Simulation summary

Pt3 S1 Se7 Sn1 in P3m1, trigonal, neutral V_Pt (site 1 of 3), supercell size: 36 atoms by r2SCAN+D3(BJ) => mean radial displacement of the defect's first coordination shell (positive outward) -0.174 angstrom, maximum atomic displacement in the host lattice 0.508 angstrom
Co1 Fe6 in R-3m, rhombohedral by PET-OMat-S (machine-learned potential) => K_0 151 GPa
Fr2 H6 Pd1 in Fm-3m, cubic by GGA-PBEsol (remark: without LO-TO splitting) => highest phonon wavenumber at q = 0 (without LO–TO splitting) 1943 cm⁻¹
Pd5AuAl6 in P2/m, neutral Au-on-Pd antisite (site 2 of 3), 24-atom cell, from the pure elements by MS-PBEl (remark: doubtful: it includes the strain energy of another functional's geometry) => ΔE_f 1.02 eV
Ba2 Ga3 In5 in P-4m2, tetragonal, neutral V_Ga (4-fold site), supercell size: 30 atoms by r²SCAN => electronic DOS in a window of about ±0.4 eV centered on the Fermi energy 0.274 states/eV per atom
As4 Ga4 In1 N1 in Cm, monoclinic, (010) surface plane, t_film = 3.9 Å by optB88-vdW => valence band maximum below the vacuum level 5.48 eV
AsOF in Cc, Ge substituting for As, 1 in 12 by r2SCAN+rVV10 => net spin magnetic moment per cell 1 μ_B
Ag2Cu7Al3 in Imm2, neutral Cu vacancy (site 2 of 4), 36-atom cell, from the pure elements by r2SCAN+D4 (remark: doubtful: it includes the strain energy of another functional's geometry) => ΔE_f 0.88 eV
As1 Ga4 In2 N5 in P3, trigonal, neutral Ga_i, relative to the pure elements, supercell of 36 atoms by r²SCAN => ΔE_f 5.87 eV
Cu3 Ga3 O2 S4 in P-1, triclinic by GGA-PBEsol => mean nearest-neighbour (NN) distance of sulfur for a coordination number of 4 2.343 angstrom
Ba1 In1 Pt2 in P6_3/mmc, hexagonal by HSE => calculated bandgap 0.00 eV
δ′-Ti2N in I41/amd, Al substituting for Ti, 5% Al by r²SCAN => lattice parameter a 4.121 angstrom, cell parameter along the c axis 8.814 angstrom, mean dopant-site bond length (CN = 3) 2.018 angstrom, lattice volume change on a per-atom basis -0.794 %